DFT results

r2SCAN+rVV10 run on CsYMgS3 [Cmcm] finished: formation energy = -1.98 eV/atom
r2SCAN run on orthorhombic V5Ru6Ga intermetallic [#65] finished: formation energy = -0.39 eV/atom
r2SCAN+rVV10 run on Rb2Tl3AgBr6 [C2/m] finished: formation energy = -1.17 eV/atom
r2SCAN run on monoclinic lanthanum cobalt carbide La8Co2C [#12] finished: formation energy = -0.02 eV/atom